Simulation summary

CsCl-type TiRu; LDA; DOS near EF (about ±0.2 eV) 0.277 states/eV per atom; avg. Fermi velocity vF 6.853 10⁵ m/s; G_Hill 118.9 GPa; E_Hill 307.7 GPa; C11 470.6 GPa; C12 137.7 GPa